Calculated properties

Task: estimate the PBEsol result for the (100) surface plane of IrIn5 in I4/mcm, no. 140 (7.1 Å thick).
Answer: E_vac − EF 4.1 eV

Task: estimate the PBEsol result for the (11-20) surface plane of Cr2GaC in R-3m, no. 166 (5.7 Å thick).
Answer: E_vac − EF 4.2 eV

Q: What does LDA give for the (001) surface of Nb2Mo in I4/mmm (14.6 Å film)?
A: The E_vac − EF is 4.0 eV.

Task: estimate the r2SCAN result for a thin (010)-oriented layer of Y2PtGa2 (~8 Å thick, indexed on the ordered crystal's axes, outermost Ga replaced by Al).
Answer: E_vac − EF 3.8 eV

Task: estimate the optB88-vdW result for the (101) surface plane of BaNiSi in P4/nmm, no. 129 (11.1 Å thick).
Answer: E_vac − EF 2.6 eV

Q: What does r2SCAN+D4 give for the (001) surface of AuAl in P4/nmm (5.3 Å film)?
A: The E_vac − EF is 4.5 eV.

Task: estimate the HSE06 result for a (100) film of AgCu7 (about 7 Å thick).
Answer: E_vac − EF 4.3 eV

Q: What does MS0 give for the (010) surface plane of PtNi2B in Cmcm, no. 63 (8.3 Å thick)?
A: The E_vac − EF is 5.3 eV.

Q: What does PBEsol give for the (100) surface of CoAlGe in P4/nmm (5.8 Å film)?
A: The E_vac − EF is 4.8 eV.

Q: What does HSE06 give for the (001) surface plane of SrIrIn2 in Cmcm, no. 63 (12.1 Å thick)?
A: The E_vac − EF is 3.7 eV.

Q: What does r2SCAN+D3(BJ) give for the (100) surface plane of YVGe in P4/nmm, no. 129 (9.6 Å thick) (remark: doubtful)?
A: The E_vac − EF is 3.5 eV.

Task: estimate the LDA result for a thin (100)-oriented layer of RhAs (thickness ≈ 11 Å, P substituted for the outermost As).
Answer: E_vac − EF 5.4 eV

Task: estimate the rev-vdW-DF2 result for the (11-20) surface plane of TiZnGa in P-6m2, no. 187 (8.4 Å thick).
Answer: E_vac − EF 4.6 eV

Task: estimate the HSE06 result for the (10-11) surface of Ni2CuSn4 in R-3m (10.7 Å film).
Answer: E_vac − EF 4.4 eV

Q: What does HSE06 give for the (101) surface of Ta4CoP in P4/mcc (3.8 Å film)?
A: The E_vac − EF is 4.1 eV.

Q: What does LDA give for the (001) surface plane of HfPdAu2 in Pmmn, no. 59 (15.0 Å thick)?
A: The E_vac − EF is 4.9 eV.